DFT results

Formula; Symmetry; Case; Functional; Ionisation energy [eV]
Zn7CaO8; P3m1, No. 156; (10-10) surface, terminated by CaZnO2 over Zn2O2, from the bulk band edges; DFT (r2SCAN); 4.20
V3LaO9; P2_1/m, No. 11; (010) surface, terminated by O over V, from the bulk band edges; DFT (r2SCAN); 8.02
Ru2Ge3; P-4c2, No. 116; (100) surface, terminated by Ge over Ge and 2 Ru, from the bulk band edges; hybrid DFT (HSE06); 4.60
marcasite-type ruthenium diantimonide; -; (110) surface, terminated by Sb over Sb and 2 Ru, from the bulk band edges; hybrid DFT (HSE06); 4.87
Cs3NaPt2(CN)8·3H2O; C2/c, No. 15; (11-1) surface, terminated by H over N2H, from the bulk band edges; r2SCAN+rVV10; 6.26
magnesium thiogallate (MgGa2S4); C2/c, No. 15; (100) surface, terminated by S over half a layer of S, S, Ga, 2 Ga, half a layer of S and 2 S, from the bulk band edges; hybrid DFT (HSE06); 6.86
NiSb2O4; P42/mbc; (100) surface, ending in SbO2 (out of Sb2O2) over Sb (out of Sb2O2) and O, from the bulk band edges; r2SCAN+U; 6.81
indium tellurate (In2TeO6); P321, No. 150; (10-10) surface, terminated by 2 O over O, from the bulk band edges; DFT (r2SCAN); 8.46
ilmenite-type nickel(II) titanate; -; (0001) surface, terminated by Ni over 3 O, from the bulk band edges; hybrid DFT (HSE06); 6.33
Ag3RhP2O8; C2/m, No. 12; (001) surface, terminated by half a layer of Ag over O, from the bulk band edges; DFT (r2SCAN); 5.21
alpha-barium pentafluoroaluminate; -; (001) surface, terminated by 2 F over Ba, from the bulk band edges; hybrid DFT (HSE06); 8.84
CrBa2O3F; P4/nmm, No. 129; (001) surface, terminated by F over Ba, from the bulk band edges; hybrid DFT (HSE06); 2.93
CuSb6O16S2; P-1, No. 2; (01-1) surface, terminated by O over OS, from the bulk band edges; r2SCAN+rVV10; 7.19
Ga2Cu2TeSe3; C2, No. 5; (001) surface, terminated by Cu over Te, from the bulk band edges; hybrid DFT (HSE06); 5.36
Sr2CaWO6; P21/c; (001) surface, ending in O over 2 Sr, from the bulk band edges; hybrid DFT (HSE06); 5.55
Gd2NCl3; Pbcn; (110) surface, ending in half a plane of Cl over Cl, pattern: 2 of 2 that end so, from the bulk band edges; DFT (r2SCAN); 6.57